Calculated properties

The (11-22) surface of AlNb3O6 (space group P6_322) was studied in r2SCAN, where its specific surface energy equals 1.83 J/m2. Within PBEsol, the (01-11) surface of Ta7WSi16 (space group P3_121) is found to have a specific surface energy of 2.31 J/m2.